Computed values

## rhombohedral Al1 Cd3 In1 O6 [R3m, #160], neutral Cd-site vacancy (site 3 of 3), 33-atom cell
r2SCAN results
net spin magnetisation per cell: 2 Bohr magnetons
largest atomic spin magnetic moment: 0.461 Bohr magnetons

## monoclinic In4 N8 Sc1 Y3 [Cm, #8], Cd replacing In (site 3 of 4), 1 in 8
PBEsol results
remark: doubtful: the moment doesn't fit the electron count, so bands are partly filled on this k-mesh
net spin magnetisation per cell: 0.872 Bohr magnetons
largest atomic spin magnetic moment: 0.110 Bohr magnetons

## scheelite-type BaWO4 [I41/a], Pb substituting for W, 12.5% Pb
r2SCAN results
net spin magnetisation per cell: 1.999 Bohr magnetons
largest atomic spin magnetic moment: 0.523 Bohr magnetons

## CaCoS2O8 [C2/m], neutral O vacancy (site 2 of 3), 36-atom cell
r²SCAN+rVV10 results
net spin magnetisation per cell: 9 Bohr magnetons
largest atomic spin magnetic moment: 2.653 Bohr magnetons